At the LDA level, rutile-phase TiO2 containing 2 Sr in place of Ti and 2 vacant O sites per 8 formula units (most stable ordering identified (P1), optimized at zero stress, undistorted rutile axes labeled so that a ≤ b) (remark: not checked against measurements; the rutile cell is probably only metastable; the rutile cell is partly reconstructed; functionals give different forms of the rutile cell) shows an a of 4.576 Å, a cell length b of 4.837 Å, a c-axis lattice constant of 3.208 Å, a Vf.u. of 34.59 Å³ and a maximum deviation of the cell angles from 90° of 10.0 deg.
According to GGA-PBEsol, rutile TiO2 with 1 Er for Ti and 1 interstitial H in 8 formula units (lowest arrangement found, stress-free, space group P1, the ideal rutile cell's axes a ≤ b) (remark: not checked against measurements) has an a of 4.630 Å, a cell length b of 4.755 Å, a c-axis lattice constant of 3.010 Å, a Vf.u. of 33.09 Å³ and a maximum deviation of the cell angles from 90° of 3.0 deg.
At the GGA-PBEsol level, B2 ScAg (space group Pm-3m) shows an a of 3.3826 Å. Experimentally, it has a = 3.412 Å (CsCl type, 298 K).
According to r²SCAN, orthorhombic Pca2₁ ZrO2 (-3% biaxial strain in the (011) plane of the film) (remark: not checked against measurements) has a lattice constant a of 5.127 Å, a b-axis length of 5.085 Å and a c-axis lattice parameter of 5.086 Å.
At the GGA-PBEsol level, layered hexagonal (held flat) Al0.83Sc0.17N with O on 12.5% of anion sites and compensating vacancies on 4.17% of cation sites (unstressed, disorder represented by a single Al38Sc8N42O6 quasirandom cell) (remark: not checked against measurements) shows a lattice constant a of 3.370 Å and a c-axis lattice parameter of 4.190 Å.
According to r²SCAN+rVV10, planar-constrained hexagonal h-GaN with 16.7% of the cations replaced by Y (unstressed, disorder represented by a single Ga40Y8N48 quasirandom cell) (remark: not checked against measurements) has a lattice constant a of 3.420 Å and a c-axis lattice parameter of 4.743 Å.
According to GGA-PBEsol, polar orthorhombic (Pca21) Hf0.5Zr0.5O2 with Ba on 3.12% of the cation sites and compensating vacancies on 1.56% of the O sites ((111) film at -1% biaxial strain, one quasi-random Zr16Hf15BaO63 cell) (remark: not checked against measurements) has a lattice constant a of 5.238 Å, a b-axis length of 5.021 Å and a c-axis lattice parameter of 5.063 Å.
At the r²SCAN level, Pd2In3 (space group P-3m1, No. 164) shows an a of 4.562 Å and a c-axis lattice parameter of 5.541 Å. As measured, it has a = 4.53, c = 5.5 Å (D5_13 type).
According to r²SCAN, wurtzite GaN with 8.33% B on the cation sublattice ((0001) film, +2% epitaxial strain, one Ga44B4N48 SQS supercell) (remark: not checked against measurements) has a lattice constant a of 3.194 Å and a c-axis lattice parameter of 5.055 Å.
According to GGA-PBEsol, TiO2 in its rutile form ((001) epilayer with -1% strain along both in-plane directions, space group P42/mnm, axes as in undistorted rutile, ordered a ≤ b) (remark: not checked against measurements) has an a of 4.547 Å, a cell length b of 4.547 Å, a c-axis lattice constant of 2.958 Å and a Vf.u. of 30.58 Å³.
According to LDA, Mg/Ta co-doped rocksalt AlN with 16.7% Mg and 8.33% Ta on the cation sites (unstressed, disorder represented by a single Al36Mg8Ta4N48 quasirandom cell) (remark: not checked against measurements) has a lattice constant a of 4.100 Å.
At the r²SCAN+rVV10 level, orthorhombic Pca2₁ Hf0.25Zr0.75O2 (unstressed, disorder represented by a single Zr24Hf8O64 quasirandom cell) shows a lattice constant a of 5.260 Å, a b-axis length of 5.050 Å and a c-axis lattice parameter of 5.073 Å.
At the GGA-PBEsol level, TiO2 in its rutile form ((001) film strained 25% of the way to the lattice of MoO2, space group I212121, the ideal rutile cell's axes a ≤ b) (remark: not checked against measurements; its symmetry isn't settled) shows an a of 4.656 Å, a cell length b of 4.656 Å, a c-axis lattice constant of 2.919 Å and a Vf.u. of 31.64 Å³.
According to LDA, polar orthorhombic (Pca21) ZrO2 with Mg on 3.12% of the cation sites and compensating vacancies on 1.56% of the O sites ((111) film, +2% epitaxial strain, one Zr31MgO63 SQS supercell) (remark: not checked against measurements) has a lattice constant a of 5.244 Å, a b-axis length of 5.059 Å and a c-axis lattice parameter of 5.067 Å.
According to LDA, the layered hexagonal polymorph of AlN with its layers kept planar (εxx = εyy = +3% referred to the wurtzite phase's (0001) plane) (remark: not checked against measurements) has a lattice constant a of 3.181 Å and a c-axis lattice parameter of 4.213 Å.
At the LDA level, zinc blende Al0.67Sc0.33N with B on 12.5% of the cation sites (stress-free, one quasi-random Al26Sc16B6N48 cell) (remark: not checked against measurements) shows a lattice constant a of 4.422 Å.